Relaxed structures from a DFT study of an In vacancy near the interface of HfO2 on In-terminated InAs(001)

They can include metastable forms and reference structures, such as a clean host or a free molecule. Learned potentials proposed many of the starting structures, and made any amorphous part.

A periodic cell (As40H2Hf42In47O95, charge +1), relaxed in r2SCAN:
226
Lattice="12.2171 0 0 0 12.2171 0 -0.5656 0.4822 28.2393" pbc="T T T"
O 0.858 0.733 0.054
In 12.005 2.756 0.228
In 5.895 3.264 0.183
In 8.655 6.902 0.422
In 9.306 11.908 0.448
In 2.871 0.164 0.711
In 2.794 6.563 0.756
As 10.72 7.971 1.649
As 1.226 4.652 1.668
As 7.356 4.914 1.712
As 4.572 8.078 1.848
As 7.38 10.808 1.812
As 10.37 1.618 1.879
As 4.563 1.733 1.966
As 1.339 10.684 2.027
In 12.007 6.223 3.227
In 2.888 3.34 3.253
In 8.818 3.302 3.263
In 9.073 9.317 3.26
In 12.013 0.098 3.356
In 6.001 0.157 3.44
In 5.949 6.424 3.362
In 2.996 9.346 3.512
As 1.414 1.697 4.78
As 10.432 4.777 4.801
As 7.427 1.77 4.944
As 4.319 4.949 4.885
As 1.485 7.646 4.894
As 7.566 7.84 4.877
As 10.5 10.811 4.925
As 4.456 10.931 5.008
In 11.738 2.907 6.06
In 8.912 0.11 6.427
In 5.789 3.274 6.431
As 2.807 6.177 6.449
In 12.064 9.203 6.401
In 5.992 9.326 6.396
In 2.867 0.238 6.469
In 8.994 6.284 6.455
As 4.309 7.722 7.739
As 10.478 1.643 7.941
As 7.382 4.784 7.903
As 1.354 10.807 7.872
As 4.136 1.948 8.02
As 10.7 7.58 7.992
As 7.448 10.807 8.031
In 5.763 0.242 9.375
In 8.964 3.285 9.381
In 2.385 3.647 9.422
In 5.804 6.257 9.441
In 2.824 9.235 9.424
In -0.169 12.293 9.422
In 0.134 5.911 9.465
In 9.088 9.16 9.48
As 7.422 1.708 10.789
As 1.25 1.71 10.9
As 4.395 10.779 10.9
As 4.226 4.832 10.996
As 10.429 4.797 10.96
As 1.306 7.777 11.029
As 7.375 7.765 10.976
As 10.63 10.692 10.975
In 8.894 12.229 12.176
In 5.932 3.292 12.289
In 2.81 12.343 12.331
In 11.859 3.151 12.422
In 8.882 6.265 12.579
In 5.954 9.357 12.579
In 2.803 6.368 12.673
In -0.039 9.333 12.759
As 10.171 1.64 13.747
As 4.469 1.651 13.658
As 7.721 10.764 13.948
As 1.223 4.585 14.001
As 7.309 4.671 14.101
As 10.549 7.634 14.15
As 4.308 7.972 14.188
As 1.502 11.055 14.214
In 6.002 12.348 15.104
In 3.068 3.166 15.226
In 11.806 0.419 15.313
In 8.503 2.718 15.504
In 11.511 5.526 15.508
In 5.593 6.094 15.489
In 9.452 9.363 15.792
In 3.232 9.736 15.95
O 11.076 10.782 16.043
O 10.055 4.13 16.128
O 3.912 4.904 16.059
O 5.146 10.823 16.229
O 6.676 1.698 16.433
O 2.725 1.713 16.61
O -0.151 1.997 16.781
H 8.149 9.345 16.92
O 9.415 1.697 17.194
O 1.57 9.262 17.312
O 5.617 6.334 17.647
O 10.867 8.364 17.552
O 11.779 5.373 17.685
O 8.427 6.549 17.656
Hf -0.256 10.128 17.744
Hf 10.701 3.224 17.827
O 4.134 9.057 17.816
Hf 1.451 1.701 18.023
Hf 3.865 5.293 18.068
Hf 5.683 10.371 18.18
Hf 5.839 1.821 18.271
O 4.692 3.365 18.304
O 0.785 11.945 18.282
Hf 10.233 6.72 18.504
O 7.53 11.405 18.536
O 4.905 12.294 18.496
O 2.274 3.92 18.551
O 10.117 10.896 18.62
O 2.293 6.545 18.694
Hf 9.079 0.499 18.808
Hf 7.071 6.813 18.999
O 6.909 8.889 19.011
Hf 2.583 8.68 19.085
O 0.104 3.094 19.202
O 9.743 4.601 19.152
O 7.55 2.039 19.27
Hf 0.765 5.167 19.437
O 2.586 1.287 19.682
O 10.027 2.13 19.651
O 0.462 9.623 19.679
Hf 8.638 9.966 19.733
O 2.9 10.597 19.758
O 9.027 7.785 19.869
O 11.759 6.876 19.967
O 4.357 5.121 20.05
O 7.234 5.084 20.087
Hf 3.464 3.227 20.235
O 4.343 7.917 20.189
O 5.339 10.465 20.246
Hf 8.466 3.508 20.326
O 5.041 1.906 20.427
Hf 1.227 11.514 20.402
Hf 4.239 12.135 20.461
O 11.726 12.531 20.572
O 8.995 11.857 20.758
O 2.135 4.923 20.991
Hf 11.538 2.384 21.105
O 1.843 7.866 21.116
O 10.225 9.544 21.247
Hf -0.054 8.422 21.269
O -0.294 4.549 21.39
Hf 3.464 6.517 21.418
O 6.882 7.314 21.481
Hf 5.616 8.914 21.501
O 7.675 9.774 21.704
O 1.235 2.535 21.821
O 2.651 12.178 21.835
O 5.81 12.362 21.901
O 9.725 3.24 21.998
O 6.975 3.297 22.035
Hf 8.88 7.965 22.018
O 8.883 5.863 22.052
Hf 10.574 11.52 22.087
O 0.407 10.467 22.172
O 3.729 2.934 22.282
Hf 6.906 5.317 22.331
O 5.002 5.622 22.519
Hf 5.51 1.98 22.593
O 11.199 1.175 22.716
O 10.862 7.452 22.653
Hf 10.567 5.108 22.812
O 4.232 8.071 22.786
Hf 1.421 4.478 22.886
Hf 7.161 11.422 23.147
Hf 2.322 1.467 23.219
O 5.59 10.124 23.235
O 2.737 5.89 23.324
O 9.042 12.269 23.427
O 0.093 5.653 23.837
Hf 9.841 1.963 23.975
O 8.614 8.071 23.985
O 4.083 1.074 24.105
O 6.699 1.076 24.088
O 11.106 3.526 24.133
O 10.849 10.631 24.051
O 1.887 3.172 24.327
O 1.03 0.44 24.364
O 6.866 5.37 24.353
Hf 4.538 6.162 24.434
Hf 0.737 10.604 24.364
Hf 4.276 9.275 24.56
O 9.838 5.751 24.689
O 0.398 8.599 24.696
O 2.753 10.595 24.726
Hf 10.605 7.844 24.806
O 8.394 3.045 24.89
O 7.766 10.546 24.96
O 5.77 7.839 25.081
O 3.203 7.667 25.26
O 4.147 4.558 25.436
O 10.637 0.968 25.533
Hf 9.616 11.217 25.65
Hf 11.597 4.826 25.718
Hf 7.493 8.6 25.725
Hf 7.012 1.842 25.941
Hf 8.261 4.896 25.879
Hf 3.925 12.279 25.999
Hf 1.364 7.388 26.095
O 9.726 9.149 26.052
O 5.062 10.471 26.058
O 1.385 5.357 26.189
Hf 0.337 1.011 26.295
Hf 2.542 3.683 26.291
O 11.541 6.837 26.256
O 0.225 11.12 26.323
O 2.428 1.45 26.536
O 0.276 3.137 26.579
O 8.111 6.774 26.631
O 8.217 0.503 26.651
O 5.28 1.309 26.697
O 6.918 3.663 26.97
O 10.045 4.347 26.978
H 2.932 6.729 27.412
O 1.038 8.47 27.744
O 6.969 8.937 27.677
O 10.091 11.191 27.676
O 3.536 11.528 27.879
O 3.366 4.074 28.001
In -0.395 10.025 28.155
In 5.218 10.148 28.206

A periodic cell (As40H2Hf42In47O95, net moment 1 μB), relaxed in r2SCAN:
226
Lattice="12.2171 0 0 0 12.2171 0 -0.5656 0.4822 28.2393" pbc="T T T"
O 0.905 0.68 0.062
In 12.019 2.717 0.245
In 5.879 3.154 0.223
In 8.561 6.847 0.445
In 9.278 11.865 0.464
In 2.84 0.038 0.812
In 2.755 6.506 0.77
As 10.648 7.92 1.629
As 1.2 4.587 1.689
As 7.278 4.852 1.75
As 7.343 10.772 1.828
As 10.363 1.576 1.866
As 4.522 8.018 1.871
As 4.552 1.602 2.03
As 1.289 10.576 2.09
In 11.874 6.136 3.194
In 2.819 3.182 3.268
In 8.803 3.247 3.267
In 9.01 9.25 3.278
In 11.981 0.059 3.378
In 5.837 6.335 3.428
In 2.948 9.226 3.595
In 5.943 12.222 3.574
As 1.358 1.599 4.825
As 10.411 4.67 4.816
As 7.403 1.73 4.939
As 4.161 4.815 4.919
As 1.323 7.521 4.885
As 7.472 7.793 4.88
As 10.457 10.779 4.914
As 4.49 10.658 5.177
In 12.027 3.16 6.276
In 8.976 0.171 6.425
In 5.838 3.301 6.44
In 8.924 6.209 6.375
As 2.832 6.31 6.45
In 12.057 9.229 6.402
In 2.861 12.314 6.428
In 5.981 9.016 6.763
As 1.325 4.809 7.763
As 4.326 1.718 7.922
As 10.539 1.709 7.907
As 10.449 7.771 7.897
As 1.457 10.669 7.944
As 7.245 4.939 7.96
As 7.498 10.852 7.994
In 5.592 6.92 9.118
In 8.926 3.339 9.307
In 5.884 0.175 9.406
In 2.889 3.362 9.421
In -0.175 6.365 9.438
In -0.13 12.293 9.374
In 3.103 9.078 9.464
In 9.018 9.308 9.531
As 1.298 1.75 10.836
As 7.445 1.776 10.791
As 4.37 5.062 10.829
As 10.434 4.832 10.899
As 7.367 7.817 10.981
As 1.335 7.851 11.049
As 4.435 10.83 10.974
As 10.673 10.755 10.994
In 5.967 3.449 12.209
In 8.947 12.321 12.168
In 2.826 12.418 12.337
In 11.923 3.226 12.354
In 8.904 6.308 12.541
In 2.794 6.326 12.614
In 5.995 9.391 12.61
In -0.009 9.391 12.775
As 4.513 1.762 13.597
As 10.232 1.727 13.726
As 7.741 10.868 13.945
As 1.233 4.608 14.012
As 7.334 4.726 14.097
As 10.555 7.682 14.145
As 4.294 7.981 14.155
As 1.533 11.112 14.22
In 5.981 12.412 15.091
In 3.087 3.181 15.22
In 11.823 0.453 15.302
In 8.515 2.75 15.487
In 11.501 5.564 15.504
In 5.588 6.127 15.481
In 9.405 9.468 15.702
In 3.245 9.748 15.93
O 11.077 10.816 16.031
O 10.059 4.154 16.132
O 3.919 4.921 16.062
O 5.153 10.86 16.213
O 6.676 1.737 16.434
O 2.736 1.725 16.602
O -0.141 2.019 16.783
H 8.196 9.327 16.925
O 9.42 1.71 17.179
O 1.578 9.279 17.298
O 5.616 6.353 17.646
O 10.9 8.363 17.567
O 11.784 5.376 17.685
O 8.429 6.546 17.657
Hf -0.263 10.125 17.726
Hf 10.707 3.237 17.825
O 4.138 9.075 17.803
Hf 1.462 1.71 18.019
Hf 3.868 5.307 18.069
Hf 5.686 10.388 18.168
Hf 5.844 1.834 18.273
O 4.699 3.379 18.312
O 0.79 11.958 18.286
O 2.279 3.93 18.548
Hf 10.237 6.731 18.497
O 7.534 11.415 18.52
O 4.907 12.306 18.493
O 10.12 10.902 18.608
O 2.292 6.555 18.69
Hf 9.086 0.506 18.793
Hf 7.074 6.819 18.998
O 6.91 8.899 18.998
Hf 2.584 8.691 19.071
O 0.109 3.1 19.205
O 9.747 4.604 19.155
O 7.557 2.042 19.267
Hf 0.765 5.17 19.436
O 10.032 2.133 19.641
O 2.6 1.308 19.678
O 0.464 9.624 19.668
Hf 8.639 9.972 19.723
O 2.901 10.604 19.751
O 9.022 7.788 19.865
O 11.756 6.871 19.969
O 4.357 5.137 20.052
O 7.23 5.085 20.083
Hf 3.474 3.236 20.234
O 4.335 7.927 20.183
O 5.34 10.472 20.236
Hf 8.467 3.515 20.323
O 5.05 1.911 20.429
Hf 1.219 11.51 20.395
Hf 4.237 12.142 20.458
O 11.725 12.53 20.575
O 8.999 11.858 20.741
O 2.135 4.921 20.991
Hf 11.533 2.383 21.106
O 1.836 7.869 21.112
O 10.22 9.543 21.236
Hf -0.061 8.423 21.262
O -0.296 4.549 21.395
Hf 3.457 6.526 21.418
O 6.873 7.317 21.476
Hf 5.609 8.919 21.496
O 7.67 9.777 21.702
O 1.223 2.528 21.831
O 2.643 12.18 21.825
O 5.805 12.358 21.903
O 9.72 3.242 21.991
O 6.967 3.297 22.037
O 8.874 5.861 22.049
Hf 8.872 7.966 22.016
Hf 10.565 11.516 22.084
O 0.398 10.456 22.167
O 3.724 2.927 22.281
Hf 6.897 5.314 22.334
O 4.993 5.624 22.52
Hf 5.503 1.974 22.598
O 10.855 7.449 22.648
O 11.18 1.171 22.711
Hf 10.555 5.099 22.813
O 4.219 8.075 22.778
Hf 1.412 4.474 22.885
Hf 2.31 1.455 23.229
O 5.579 10.118 23.236
Hf 7.148 11.414 23.162
O 2.727 5.889 23.324
O 9.03 12.259 23.419
O 0.08 5.64 23.844
Hf 9.839 1.941 23.993
O 8.603 8.056 23.982
O 10.833 10.613 24.046
O 4.079 1.061 24.098
O 6.686 1.06 24.098
O 11.093 3.513 24.133
O 1.002 0.415 24.347
O 1.876 3.166 24.321
O 6.851 5.348 24.353
Hf 4.527 6.147 24.439
Hf 0.721 10.582 24.365
Hf 4.265 9.265 24.563
O 9.821 5.735 24.688
O 0.389 8.575 24.697
O 2.74 10.583 24.719
Hf 10.597 7.822 24.804
O 8.381 3.02 24.892
O 7.76 10.528 24.967
O 5.764 7.824 25.067
O 3.197 7.653 25.269
O 4.126 4.55 25.445
O 10.634 0.941 25.54
Hf 11.577 4.799 25.725
Hf 7.482 8.577 25.734
Hf 9.614 11.194 25.662
Hf 8.246 4.87 25.892
Hf 7.007 1.819 25.953
Hf 3.915 12.269 26.005
Hf 1.354 7.353 26.097
O 9.716 9.123 26.052
O 5.046 10.451 26.064
O 1.365 5.321 26.201
Hf 0.348 0.975 26.306
Hf 2.531 3.649 26.293
O 11.528 6.812 26.255
O 0.204 11.084 26.322
O 2.417 1.434 26.462
O 0.25 3.096 26.581
O 8.079 6.746 26.638
O 8.209 0.475 26.657
O 5.269 1.294 26.714
O 6.911 3.631 26.984
O 10.022 4.328 26.972
H 2.903 6.68 27.424
O 1.019 8.428 27.743
O 6.92 8.9 27.675
O 10.079 11.162 27.686
O 3.495 11.498 27.867
O 3.359 3.966 28.014
In -0.422 9.973 28.168
In 5.179 10.113 28.224

A periodic cell (As40H2Hf42In47O95, charge -1), relaxed in r2SCAN:
226
Lattice="12.2171 0 0 0 12.2171 0 -0.5656 0.4822 28.2393" pbc="T T T"
O 0.933 0.681 0.065
In 5.888 3.155 0.237
In 12.055 2.716 0.265
In 8.579 6.844 0.445
In 9.291 11.88 0.46
In 2.853 0.027 0.841
In 2.774 6.508 0.769
As 10.69 7.908 1.6
As 1.226 4.589 1.704
As 7.297 4.851 1.744
As 7.363 10.784 1.822
As 10.384 1.579 1.87
As 4.536 8.02 1.87
As 4.568 1.601 2.036
As 1.293 10.569 2.1
In 11.903 6.144 3.212
In 9.06 9.251 3.244
In 2.844 3.182 3.292
In 8.824 3.254 3.276
In 11.998 0.065 3.398
In 5.872 6.345 3.429
In 2.975 9.244 3.606
In 5.957 12.22 3.587
As 1.38 1.596 4.845
As 10.434 4.673 4.824
As 7.535 7.806 4.827
As 7.422 1.733 4.938
As 4.194 4.822 4.92
As 1.349 7.541 4.897
As 10.469 10.781 4.918
As 4.527 10.652 5.188
In 12.055 3.173 6.295
In 8.989 0.178 6.441
In 8.915 6.206 6.375
In 12.07 9.244 6.425
In 2.876 12.284 6.447
In 5.864 3.302 6.457
As 2.873 6.332 6.455
In 6.002 8.921 6.746
As 1.35 4.835 7.774
As 4.329 1.718 7.924
As 10.557 1.72 7.913
As 10.444 7.774 7.896
As 7.22 4.972 7.976
As 1.486 10.639 7.985
As 7.485 10.848 7.955
In 5.453 7.063 9.059
In 8.9 3.346 9.285
In 2.9 3.367 9.435
In -0.184 6.376 9.45
In -0.12 12.283 9.37
In 5.876 12.367 9.402
In 3.123 8.936 9.485
In 8.994 9.322 9.515
As 1.289 1.756 10.839
As 7.431 1.773 10.781
As 4.386 5.071 10.825
As 10.412 4.831 10.893
As 7.325 7.819 10.943
As 4.389 10.82 10.956
As 10.661 10.755 10.989
As 1.287 7.856 11.095
In 8.945 12.334 12.149
In 5.944 3.437 12.203
In 11.907 3.233 12.348
In 2.819 12.415 12.331
In 8.866 6.319 12.515
In 2.782 6.308 12.596
In 5.968 9.4 12.577
In -0.049 9.386 12.791
As 4.492 1.761 13.606
As 10.226 1.725 13.729
As 7.715 10.883 13.92
As 1.21 4.613 14.019
As 7.32 4.717 14.089
As 4.283 7.977 14.145
As 10.502 7.687 14.154
As 1.521 11.107 14.221
In 5.961 12.415 15.089
In 3.063 3.184 15.215
In 11.823 0.449 15.296
In 8.505 2.748 15.483
In 11.47 5.57 15.499
In 5.576 6.123 15.468
In 9.352 9.514 15.66
In 3.24 9.74 15.92
O 11.055 10.817 16.033
O 10.041 4.152 16.143
O 3.908 4.918 16.065
O 5.153 10.855 16.218
O 6.67 1.732 16.44
O 2.731 1.729 16.607
O -0.15 2.018 16.787
H 8.214 9.352 16.951
O 9.411 1.706 17.185
O 1.571 9.277 17.299
O 5.612 6.349 17.645
O 10.91 8.356 17.588
O 11.775 5.374 17.689
O 8.426 6.544 17.662
Hf -0.276 10.117 17.718
Hf 10.7 3.233 17.825
O 4.132 9.073 17.804
Hf 1.455 1.708 18.019
Hf 3.865 5.305 18.066
Hf 5.681 10.385 18.167
Hf 5.839 1.832 18.274
O 4.695 3.378 18.316
O 0.786 11.958 18.288
Hf 10.234 6.729 18.5
O 7.528 11.414 18.531
O 4.903 12.304 18.495
O 2.274 3.929 18.55
O 10.117 10.905 18.616
O 2.289 6.554 18.69
Hf 9.081 0.506 18.798
Hf 7.067 6.816 18.996
O 6.904 8.895 19.002
Hf 2.577 8.691 19.066
O 0.103 3.098 19.208
O 9.742 4.6 19.162
O 7.55 2.041 19.272
Hf 0.759 5.168 19.434
O 10.026 2.129 19.647
O 2.595 1.305 19.677
O 0.459 9.625 19.667
Hf 8.636 9.97 19.722
O 2.898 10.601 19.752
O 9.019 7.788 19.868
O 11.754 6.867 19.976
O 4.352 5.135 20.052
O 7.225 5.084 20.084
Hf 3.467 3.236 20.235
O 4.335 7.924 20.183
O 5.335 10.469 20.238
Hf 8.463 3.513 20.327
O 5.042 1.909 20.432
Hf 1.215 11.51 20.388
Hf 4.233 12.139 20.459
O 11.721 12.53 20.577
O 8.995 11.856 20.75
O 2.13 4.923 20.99
Hf 11.53 2.385 21.107
O 1.835 7.871 21.111
O 10.218 9.543 21.239
Hf -0.063 8.425 21.261
O -0.298 4.546 21.397
Hf 3.454 6.526 21.415
O 6.872 7.316 21.48
Hf 5.608 8.918 21.494
O 7.669 9.775 21.7
O 1.224 2.527 21.828
O 2.639 12.181 21.824
O 5.806 12.356 21.9
O 9.719 3.243 21.994
O 6.963 3.297 22.038
O 8.873 5.86 22.048
Hf 8.871 7.965 22.016
Hf 10.566 11.515 22.085
O 0.397 10.456 22.166
O 3.721 2.932 22.282
Hf 6.896 5.314 22.336
O 4.992 5.626 22.516
Hf 5.498 1.972 22.597
O 10.855 7.449 22.648
O 11.18 1.173 22.712
Hf 10.554 5.099 22.815
O 4.218 8.076 22.778
Hf 1.411 4.475 22.884
Hf 2.309 1.455 23.23
O 5.581 10.119 23.236
Hf 7.152 11.414 23.158
O 2.726 5.891 23.322
O 9.034 12.259 23.425
O 0.08 5.641 23.844
Hf 9.846 1.939 24.001
O 8.605 8.056 23.982
O 10.838 10.614 24.047
O 4.081 1.059 24.09
O 6.688 1.06 24.092
O 11.096 3.513 24.134
O 1.872 3.167 24.318
O 1.001 12.629 24.344
O 6.847 5.349 24.352
Hf 4.53 6.147 24.435
Hf 0.724 10.581 24.366
Hf 4.269 9.264 24.564
O 9.823 5.736 24.686
O 0.392 8.573 24.695
O 2.745 10.583 24.717
Hf 10.599 7.821 24.804
O 8.382 3.022 24.884
O 7.76 10.528 24.964
O 5.767 7.823 25.067
O 3.2 7.652 25.266
O 4.126 4.545 25.431
O 10.644 0.94 25.542
Hf 11.576 4.798 25.729
Hf 7.485 8.577 25.736
Hf 9.615 11.196 25.663
Hf 7.009 1.82 25.947
Hf 8.25 4.867 25.895
O 9.716 9.124 26.049
Hf 3.916 12.264 26.007
Hf 1.359 7.35 26.096
O 5.048 10.445 26.067
O 1.365 5.317 26.201
Hf 0.358 0.972 26.312
Hf 2.536 3.648 26.29
O 11.53 6.813 26.255
O 0.217 11.082 26.323
O 2.423 1.439 26.441
O 8.217 0.481 26.647
O 0.251 3.094 26.583
O 8.084 6.746 26.632
O 5.275 1.286 26.705
O 6.913 3.629 26.977
O 10.019 4.332 26.967
H 2.911 6.672 27.419
O 1.039 8.428 27.735
O 6.933 8.899 27.675
O 10.088 11.168 27.68
O 3.499 11.504 27.867
O 3.372 3.967 28.003
In -0.413 9.968 28.172
In 5.192 10.116 28.234

A periodic cell (As40H2Hf42In47O95, net moment 1 μB), relaxed in r2SCAN:
226
Lattice="12.2171 0 0 0 12.2171 0 -0.5656 0.4822 28.2393" pbc="T T T"
In 5.661 9.646 0.03
O 0.894 0.745 0.065
In 5.865 3.257 0.22
In 12.059 2.781 0.275
In 9.251 11.922 0.444
In 8.505 6.879 0.451
In 2.838 0.11 0.821
In 2.727 6.576 0.81
As 10.593 7.973 1.577
As 10.317 1.665 1.819
As 1.165 4.699 1.78
As 7.241 4.926 1.779
As 7.308 10.815 1.79
As 4.526 1.728 2.004
As 4.295 8.143 2.109
As 1.244 10.678 2.056
In 8.995 9.316 3.231
In 11.924 0.154 3.323
In 2.816 3.286 3.318
In 8.812 3.324 3.28
In 11.879 6.359 3.287
In 5.775 6.413 3.433
In 5.92 0.101 3.475
In 2.495 9.228 3.86
As 1.354 1.648 4.811
As 10.452 4.729 4.815
As 10.488 10.786 4.849
As 7.457 1.695 4.898
As 7.511 7.801 4.853
As 4.288 4.813 5.018
As 4.368 10.809 4.974
In 0.186 9.117 5.84
In -0.124 3.236 6.282
In 9.018 0.124 6.391
In 2.869 0.164 6.432
In 5.931 3.212 6.438
As 2.817 6.313 6.37
In 9.031 6.286 6.394
In 5.946 9.272 6.387
As 10.731 7.845 7.689
As 1.336 10.704 7.774
As 4.399 1.687 7.944
As 10.603 1.676 7.857
As 1.48 4.789 7.865
As 7.48 4.761 7.905
As 4.372 7.61 7.86
As 7.508 10.776 7.941
In 9.06 3.215 9.337
In -0.14 12.244 9.325
In -0.134 6.351 9.389
In 9.152 9.223 9.364
In 2.862 9.251 9.373
In 5.928 12.319 9.398
In 2.92 3.225 9.478
In 5.945 6.209 9.487
As 7.496 1.694 10.795
As 1.31 1.636 10.856
As 10.508 4.801 10.891
As 4.448 10.733 10.91
As 4.345 4.81 11.046
As 1.371 7.812 11.039
As 7.505 7.773 10.953
As 10.686 10.686 10.954
In 8.976 12.229 12.173
In -0.247 3.174 12.349
In 6.029 3.264 12.328
In 2.863 12.308 12.329
In 8.977 6.255 12.555
In 6.022 9.316 12.559
In 2.817 6.324 12.664
In 0.008 9.34 12.752
As 4.515 1.631 13.657
As 10.247 1.684 13.705
As 7.765 10.768 13.932
As 1.263 4.567 14.015
As 7.378 4.685 14.112
As 10.6 7.642 14.158
As 4.34 7.953 14.164
As 1.533 11.059 14.22
In 6.039 12.329 15.107
In 3.116 3.142 15.228
In 11.832 0.434 15.305
In 8.542 2.712 15.487
In 11.536 5.527 15.51
In 5.622 6.085 15.486
In 9.453 9.387 15.759
In 3.244 9.725 15.939
O 3.936 4.897 16.049
O 11.083 10.803 16.037
O 10.081 4.131 16.122
O 5.166 10.808 16.223
O 6.69 1.691 16.431
O 2.732 1.703 16.615
O -0.141 2.009 16.781
H 8.175 9.33 16.916
O 9.428 1.696 17.18
O 1.563 9.271 17.308
O 5.614 6.347 17.641
O 10.872 8.369 17.555
O 11.781 5.379 17.687
O 8.421 6.552 17.653
Hf -0.263 10.135 17.741
Hf 10.707 3.229 17.829
O 4.121 9.064 17.812
Hf 1.453 1.705 18.027
Hf 3.86 5.305 18.059
Hf 5.673 10.376 18.183
Hf 5.836 1.822 18.262
O 4.697 3.374 18.294
O 0.776 11.956 18.294
O 2.272 3.93 18.538
Hf 10.226 6.73 18.5
O 7.519 11.413 18.529
O 4.893 12.298 18.491
O 10.105 10.899 18.612
O 2.285 6.553 18.688
Hf 9.073 0.504 18.8
Hf 7.067 6.821 18.999
O 6.9 8.899 19.005
O 9.737 4.605 19.143
Hf 2.566 8.69 19.084
O 0.103 3.1 19.207
O 7.547 2.044 19.257
Hf 0.758 5.172 19.438
O 10.019 2.135 19.642
O 2.593 1.316 19.684
O 0.447 9.624 19.679
Hf 8.625 9.974 19.732
O 2.881 10.609 19.753
O 9.012 7.79 19.866
O 4.352 5.139 20.035
O 11.744 6.878 19.968
O 7.224 5.092 20.078
Hf 3.473 3.238 20.223
O 4.321 7.933 20.188
O 5.319 10.471 20.247
Hf 8.453 3.518 20.318
O 5.046 1.912 20.417
Hf 1.202 11.507 20.419
Hf 4.221 12.146 20.459
O 11.714 12.536 20.583
O 8.988 11.866 20.745
O 2.131 4.914 20.983
Hf 11.516 2.391 21.111
O 1.821 7.867 21.112
O 10.202 9.55 21.241
Hf -0.077 8.425 21.274
O -0.309 4.56 21.39
Hf 3.447 6.524 21.412
O 6.858 7.323 21.477
Hf 5.592 8.923 21.509
O 7.65 9.789 21.707
O 1.198 2.531 21.842
O 2.628 12.185 21.831
O 5.784 12.364 21.905
O 6.955 3.304 22.029
O 9.705 3.26 21.986
Hf 8.853 7.976 22.026
O 8.86 5.876 22.051
Hf 10.545 11.525 22.093
O 0.377 10.463 22.175
O 3.71 2.927 22.267
Hf 6.886 5.321 22.339
O 4.978 5.621 22.509
Hf 5.49 1.983 22.592
O 11.144 1.184 22.712
O 10.838 7.466 22.658
Hf 10.542 5.115 22.816
O 4.204 8.072 22.783
Hf 1.398 4.484 22.88
Hf 2.297 1.468 23.234
O 5.551 10.129 23.242
Hf 7.122 11.425 23.172
O 2.712 5.9 23.312
O 9.008 12.263 23.432
O 0.068 5.648 23.838
Hf 9.809 1.963 23.998
O 8.574 8.086 23.986
O 4.066 1.071 24.099
O 6.673 1.085 24.09
O 11.062 3.533 24.139
O 10.808 10.617 24.053
O 0.978 0.442 24.349
O 1.866 3.185 24.318
O 6.833 5.374 24.349
Hf 4.511 6.167 24.427
Hf 0.696 10.608 24.383
Hf 4.234 9.279 24.571
O 9.806 5.771 24.684
O 0.368 8.601 24.708
O 2.712 10.602 24.712
Hf 10.568 7.86 24.814
O 8.355 3.056 24.886
O 7.714 10.552 24.982
O 5.741 7.841 25.06
O 3.172 7.666 25.273
O 4.113 4.567 25.428
O 10.615 0.968 25.535
Hf 11.56 4.835 25.725
Hf 9.576 11.224 25.656
Hf 7.441 8.6 25.75
Hf 6.973 1.859 25.947
Hf 8.24 4.902 25.897
Hf 3.889 12.287 26.01
Hf 1.33 7.394 26.12
O 9.672 9.154 26.061
O 4.991 10.455 26.083
O 1.351 5.364 26.209
Hf 0.326 1.013 26.312
Hf 2.512 3.687 26.291
O 11.506 6.846 26.257
O 0.191 11.123 26.331
O 2.398 1.465 26.465
O 8.184 0.52 26.634
O 0.24 3.14 26.58
O 8.051 6.777 26.64
O 5.249 1.302 26.705
O 6.888 3.671 26.984
O 10.002 4.373 26.963
H 2.901 6.755 27.474
O 6.814 8.897 27.682
O 10.047 11.212 27.668
O 0.986 8.477 27.754
O 3.463 11.535 27.882
O 3.345 4.045 27.995
In -0.457 10.025 28.182
